Calculated properties

Zr2MoN2 (P4/nmm); r2SCAN; shear modulus: 155 GPa; Young's modulus: 388 GPa
Pd₃Te₂ (#63); r2SCAN; shear modulus: 28 GPa; Young's modulus: 77 GPa
IrPrI (#164); r2SCAN+rVV10; shear modulus: 18 GPa; Young's modulus: 47 GPa
CrAl₆Ca₄O₁₆ (#82); r2SCAN; shear modulus: 33 GPa; Young's modulus: 86 GPa
AlNbRh₂ (#123); r2SCAN; shear modulus: 114 GPa; Young's modulus: 293 GPa
MoW₂V₃ (#164); r2SCAN; shear modulus: 59 GPa; Young's modulus: 165 GPa
alpha-AgGaO2 (R-3m); r2SCAN; shear modulus: 49 GPa; Young's modulus: 133 GPa
pseudobrookite ferric titanate; r2SCAN+U; shear modulus: 73 GPa; Young's modulus: 193 GPa
Cd₃Pd₄Sc (#139); r2SCAN; shear modulus: 51 GPa; Young's modulus: 135 GPa
Ga₃Zn₂Tb₂ (#63); r2SCAN; shear modulus: 66 GPa; Young's modulus: 157 GPa
Nb₈Ti₇ScC₁₆ (#2); r2SCAN; shear modulus: 208 GPa; Young's modulus: 500 GPa
In₂TeSe (#160); r2SCAN+rVV10; shear modulus: 14 GPa; Young's modulus: 35 GPa
Hg2CdSe2S (Cmc21); r2SCAN+rVV10; shear modulus: 13 GPa; Young's modulus: 37 GPa
MoNb₃ (#123); r2SCAN; shear modulus: 43 GPa; Young's modulus: 119 GPa
BiPbTl₂ (#123); r2SCAN; shear modulus: 9 GPa; Young's modulus: 25 GPa
CaC12 (P6/mmm); r2SCAN+rVV10; shear modulus: 104 GPa; Young's modulus: 254 GPa
Zn4MnTe4S (I-4); r2SCAN+rVV10; shear modulus: 23 GPa; Young's modulus: 60 GPa
Hf2TaSi2 (P4/mbm); r2SCAN; shear modulus: 122 GPa; Young's modulus: 298 GPa
TlRuSc₂ (#123); r2SCAN; shear modulus: 50 GPa; Young's modulus: 127 GPa
ZnLaCsS₃ (#63); r2SCAN+rVV10; shear modulus: 15 GPa; Young's modulus: 39 GPa
Bi12SiO20 (I23); r2SCAN; shear modulus: 31 GPa; Young's modulus: 80 GPa; vs experimental value: shear modulus = 33 GPa, Young's modulus = 84 GPa
Hf₃ScS₆ (#12); PBEsol; shear modulus: 52 GPa; Young's modulus: 128 GPa
AlGa₃O₆ (#148); r2SCAN+rVV10; shear modulus: 117 GPa; Young's modulus: 302 GPa
AlZn₁₆Ca₂ (#160); r2SCAN; shear modulus: 52 GPa; Young's modulus: 129 GPa
Y5NiS4 (C2/m); r2SCAN+rVV10; shear modulus: 51 GPa; Young's modulus: 129 GPa
AlBeH₅ (#4); r2SCAN; shear modulus: 31 GPa; Young's modulus: 70 GPa
hexagonal PbPt; r2SCAN; shear modulus: 34 GPa; Young's modulus: 93 GPa
Y5Sn3 (P63/mcm); r2SCAN; shear modulus: 48 GPa; Young's modulus: 116 GPa
InTe₅ (#8); r2SCAN+rVV10; shear modulus: 5 GPa; Young's modulus: 15 GPa
Al₂Hf₅C₃ (#166); PBEsol; shear modulus: 120 GPa; Young's modulus: 287 GPa
Cu₂C₅NH₁₂Br₃ (#2); r2SCAN+rVV10; shear modulus: 6 GPa; Young's modulus: 17 GPa
RhPtCa₂O₆ (#14); r2SCAN; shear modulus: 66 GPa; Young's modulus: 177 GPa